crystal  space group  functional  result
Ba3Mn2RuO9  #160  r2SCAN+U  net spin moment 0.0 μB per atom
La3Si6N11  #100  r2SCAN  ΔH_f -1.5 eV/atom